DFT results

hydroxylated (101) face of α-cristobalite SiO₂ with 4.9 OH nm⁻² present as single silanols, loss peak (mostly the rock of CH3 bonded to N) in the infrared difference spectrum (after less before, reacting groups only, field normal to the surface, 20 cm-1 line width) of the step O-Hf(NEtMe)(OH)2* + H2O → O-Hf(OH)3* + HNEtMe (earlier: Hf(NEtMe)4 binds at O-H and loses NEtMe as HNEtMe, then H2O replaces the grafted group's NEtMe with OH, releasing HNEtMe (twice)), 1.6 nm² cell | r²SCAN+rVV10 (remark: not checked against measurements; the product may have lower forms) | magnitude of the negative IR difference peak per cell, as the intensity of one line of equal height: 13 km/mol
β-Si3N4(0001) with 6.0 NH2 and 6.0 NH per nm², loss peak (mostly the N-H stretch of hydrogen-bonded NH2 bonded to Hf and Si; the higher in wavenumber of 2 such) in the infrared difference spectrum (after less before, reacting groups only, field normal to the surface, 20 cm-1 line width) of the step N-HfCl2(NH2)* + NH3 → N-HfCl(NH2)2* + HCl (earlier: HfCl4 binds at N-H and loses Cl as HCl, then NH3 replaces the grafted group's Cl with NH2, releasing HCl), 1.5 nm² cell | r²SCAN+rVV10 (remark: not checked against measurements; the product may have lower forms) | magnitude of the negative IR difference peak per cell, as the intensity of one line of equal height: 46 km/mol